We ran GGA-PBEsol on Mn solutes at the symmetric Σ3 (111)[1-10] tilt boundary in bcc Mo (substituting for Mo, 1.45 solute atoms per nm²) (remark: the functionals differ on the solute's moment) and found that its moment on the Mn solute atom is 0.00 μB.
When a surface Si atom (bonded to 3 O, and to F of the adsorbate; 3.6 Å below the adsorbate-free surface's top heavy atom) beside reacted WF6 (split into F5W (on O) and F (on Si)) on OH-terminated amorphous SiO2 (4.1 OH nm⁻²) (coverage 0.69 per nm²) is calculated with r²SCAN on r²SCAN+rVV10 geometries (remark: one small patch, and a learned potential made the glass; the surface is metastable, as it has a lower form; other products may be lower), the ground-state partial charge on Si from Bader analysis is 3.24 e and the Bader charge of Si with the core hole (hole charge included) is 3.54 e.
When the etch step CCl4(g) → CCl3 (on 2 Pd) + Cl (on 3 Pd), where the CCl3 is held only through its Cl, with no bond from its C to the surface (CCl4 breaking its C-Cl bond) on bare Pd(111) (1.05 nm² cell) is calculated with RPBE//r²SCAN+rVV10 (remark: not checked against measurements; a far lower form of the product probably exists; its electronic state is in doubt), the reaction energy from the separated reactants to the product is 0.53 eV.
We ran LAK on r²SCAN geometries on an O atom (bonded to 1 In and 2 Ga; 2.99 Å from the defect) at interstitial H (charge -1; as a hydroxyl; nearest metals Ga at 2.5 Å, In at 2.5 Å, In at 2.6 Å, In at 2.7 Å and Zn at 2.8 Å) in non-crystalline In–Ga–Zn oxide with [In]:[Ga]:[Zn] = 1:1:4 (remark: such values missed their lab check; a learned potential made the glass; it may ionize in a larger cell; metals trap two of the electrons, and in HSE06 such forms are almost never as stable as charge +1; includes a lasting rearrangement of the glass) and found that its ¹⁷O quadrupolar coupling constant C_Q is 4.73 MHz.
When a Br substitutional on N (Br_N) in GaN (charge +2, no free-carrier scattering, 1e20 defects/cm³) is calculated with r²SCAN + T-matrix and Boltzmann transport (remark: this method missed its lab check on dopants that give free carriers; the defect's scattering is probably a little low), the mean defect scattering rate of 1 THz phonons is 0.10 ns⁻¹, the mean defect scattering rate of 1.5 THz phonons is 0.70 ns⁻¹, the mean defect scattering rate of 2 THz phonons is 3.7 ns⁻¹, the mean defect scattering rate of 3 THz phonons is 140 ns⁻¹, the mean defect scattering rate of 4 THz phonons is 77 ns⁻¹ and the mean defect scattering rate of 6 THz phonons is 90 ns⁻¹.
When one N2 molecule in amorphous Si42C10O64 cell representing H-free SiOC with 9 at.% C (at one cell's bottleneck, in a ring of 7 Si and 7 O atoms, centred 2.31 Å from the nearest atom of the undisturbed glass, closest contact N to O 2.52 Å) is calculated with r²SCAN on r²SCAN+rVV10 geometries (remark: not checked against measurements; the glass is a bond-switching model; for the intact gas, which may also react with the glass), the activation energy of permeability (peak of the lowest-barrier path across the glass, gas-phase reference) is 1.08 eV and the percolation barrier for diffusion through the glass, measured from the deepest site is 1.17 eV.
When the gas-phase dissociation AlCl2(NMe2) → AlCl2 + NMe2 is calculated with B2GP-PLYP-D3(BJ)//ωB97X-D3(BJ) (remark: not checked against measurements), the energy required to break the bond at T = 0 K is 4.01 eV.
We ran HSE06-D3(BJ) on r²SCAN+rVV10 geometries on one H2S molecule on free-standing monolayer h-BN with a six-atom hole (one ring) whose 6 rim atoms each carry one H (at the transition state for passing through) and found that its computed band gap at Γ for a periodic sheet of 72 atoms is 5.52 eV.
We ran ωB97M-V//ωB97X-D3(BJ) on gaseous Co(CO)(NO) (name: carbonyl(nitrosyl)cobalt) (remark: not checked against measurements; spin-contaminated; not a one-electron transition, so may not be a spectrum's first strong band) and found that its vertical photodetachment energy of the anion is 1.96 eV.
We ran r²SCAN with half a core hole on an O atom (of a hydroxyl; neighbours Zn at 2.11 Å (which has 4 O), In at 2.28 Å (5 O), In at 2.48 Å (5 O); H at 0.982 Å; 0.98 Å from the defect) at interstitial H (charge +1; as a hydroxyl; nearest metals In at 2.5 Å, Zn at 2.7 Å, In at 2.8 Å, Ga at 2.9 Å and In at 3.1 Å) in amorphous In-Ga-Zn oxide (In:Ga:Zn = 2:1:2) (remark: such values missed their lab check; a learned potential made the glass) and found that its ΔE_onset (O K-edge XAS, relative to the same atom without the defect) is 1.70 eV and its change in oxygen K-edge X-ray absorption centroid energy from that of the same atom without the defect is 1.43 eV.
When H2S on a fluorinated β-Ga2O3(010) slab with 2.9 terminal and 8.7 bridging F per square nanometre (coverage 0.73 per nm², intact) is calculated with HSE06-D3//r²SCAN+rVV10 (remark: not checked against measurements; the surface is metastable, as it has a lower form), the adsorption energy E_ads (negative = exothermic) is -1.25 eV.
When an In atom (bonded to 5 O; 3.64 Å from the defect) at interstitial H (charge -1; as a hydroxyl; nearest metals In at 2.7 Å, In at 2.7 Å, In at 3.0 Å, In at 3.3 Å and In at 3.5 Å) in non-crystalline In–Ga–Zn oxide with [In]:[Ga]:[Zn] = 3:1:1 is calculated with LAK on r²SCAN geometries (remark: such values missed their lab check, which had only other elements; a learned potential made the glass; it may ionize in a larger cell; metals trap two of the electrons, and in HSE06 such forms are almost never as stable as charge +1), the ¹¹⁵In quadrupolar coupling constant C_Q is 256 MHz.
When a Si dangling bond (backed by two O and one Si) with added H near the interface of SiO2 on Si0.75Ge0.25(110) strained to Si (1.4 Å into the amorphous SiO2 from interface 1) is calculated with HISS (remark: one site in one model; a lower structure may be missing; the same calculation in HSE06 missed its lab check), the ΔE(passivation) with H2 molecules as the source or sink of atoms, for εF at midgap in Si0.75Ge0.25 (negative values exothermic) is -1.62 eV.
We ran PBE0-D3(BJ)//ωB97X-D3(BJ) on the gas-phase dissociation Ru(NMe2)2 → Ru(NMe2) + NMe2 (remark: not checked against measurements) and found that its energy required to break the bond at T = 0 K is 2.81 eV.
We ran binary-encounter-Bethe (BEB) theory on Hartree-Fock orbitals with an ωB97M-V threshold on gaseous NbF4 (name: niobium tetrafluoride) (remark: not checked against measurements; Hartree-Fock's electronic state may differ from DFT's) and found that its total electron-impact ionization cross section at 70 eV is 6.49 Å², its total electron-impact ionization cross section at 100 eV is 7.12 Å², its total electron-impact ionization cross section at 200 eV is 6.71 Å², its total electron-impact ionization cross section at 500 eV is 4.52 Å² and its total electron-impact ionization cross section at 1000 eV is 2.90 Å².
When gaseous Ti(NEtMe)(OMe)3 is calculated with PBE0-D3(BJ), the dipole moment of the molecule, μ is 0.61 D, the ε_HOMO is -6.18 eV, the computed HOMO-LUMO energy gap is 5.61 eV, the zero-point energy (ZPE) is 616.4 kJ/mol, the standard molar entropy at 298 K is 582 J/(mol K) and the harmonic frequency of the strongest IR band is 1194 1/cm.
When the vapor-phase elimination of atomic Br from SiFCl2Br to give SiFCl2 is calculated with PBE0-D3(BJ)//ωB97X-D3(BJ) (remark: not checked against measurements), the energy required to break the bond at T = 0 K is 3.95 eV.
When wurtzite Al0.67Sc0.33N alloyed with Mg at 2.08% of the metal sites and O at 2.08% of the non-metal sites (stress-free, one quasi-random Al31Sc16MgN47O cell, single domain) is calculated with HSE (remark: not checked against measurements), the e33 is 2.65 C/m2, the e31 is -0.76 C/m2, the e15 is -0.23 C/m2 and the effective piezoelectric stress coefficient e31,f of a clamped film is -2.56 C/m2.
When tetragonal (P42/nmc) ZrO2 with Gd on 6.25% of the cation sites and compensating vacancies on 1.56% of the O sites (clamped to the polar phase's (001) plane at +1% biaxial strain, in its own lowest orientation, one quasi-random Zr30Gd2O63 cell) is calculated with r²SCAN+rVV10, the volume per cation site is 34.76 Å³ and the average in-plane stress (positive = tensile, negative = compressive) is 5.4 GPa.
We ran r²SCAN (VASP) on Sn replacing Ge at the coherent twin interface with (111) twin plane in Ge (space group Fd-3m, no. 227) (charge 0) (remark: not checked against measurements; no larger than its uncertainty) and found that its Δγ per 1% of sites (dilute random solution estimate) is -0.3 mJ/m².
When Al_5 on TiN(111) whose next N layer is fully replaced by O (lowest form found, unreacted with the surface) is calculated with RPBE (remark: the same calculation in r2SCAN+rVV10 missed its lab check; a larger cell may hold a lower, longer shape; an idealized termination), the binding energy per atom relative to isolated adatoms (positive = bound) is -0.13 eV, the E_(N−1) + E1 − EN (adsorbed clusters and isolated adatom) is -0.49 eV, the E/atom above the bulk metal is 0.28 eV, the average energy per atom needed to remove all atoms of the cluster from the surface to vacuum as free atoms is 2.87 eV and the E_3 + E_2 − EN (adsorbed clusters, N the total number of atoms) is 0.06 eV.
We ran optB86b-vdW on r²SCAN geometries on a Ni substitutional on Al (Ni_Al) in Al3Sc (space group Pm-3m, no. 221) (rich limits set by the pure elements or spontaneous vacancies, ignoring other compounds) (remark: not checked against measurements) and found that its solution energy of Ni under Al-rich conditions, relative to bulk Ni is -0.29 eV and its solution energy of Ni under Sc-rich conditions, relative to bulk Ni is -0.93 eV.
When an O vacancy in amorphous In-Ga-Zn oxide (In:Ga:Zn = 4:2:3) (Fermi level at the conduction band minimum, against ½O2) is calculated with r²SCAN (remark: a learned potential made the glass; not checked against measurements), the std. dev. over samples of E_f at the most stable site, charge +2 is 0.13 eV and the std. dev. over samples of E_f at the most stable site, charge 0 is 0.22 eV.
We ran B2GP-PLYP-D3(BJ)//ωB97X-D3(BJ) on the gas-phase dissociative electron attachment e⁻ + Ga(EtCp)Me2 → Ga(EtCp)Me + CH3⁻ (remark: not checked against measurements) and found that its thermodynamic threshold energy at 0 K is 3.16 eV.